DFT results

Q: What does LAK ΔSCF on r²SCAN geometries give for an O atom (neighbours Ga at 1.81 Å (which has 4 O), Ga at 1.84 Å (4 O), In at 2.21 Å (6 O); H at 2.24 Å; 2.24 Å from the defect) at an O vacancy holding two H (charge 0; as two H on metals; the missing O was bonded to 2 In and 1 Zn; nearest metals In at 2.0 Å, In at 2.1 Å, Zn at 2.2 Å, Ga at 2.9 Å and Zn at 3.3 Å) in a-InGaZnO$_4$ (cooling rate 3 K/ps) (remark: not checked against measurements; a learned potential made the glass)?
A: The core-level O 1s binding-energy shift (relative to its element's mean in the defect-free film) is -0.07 eV.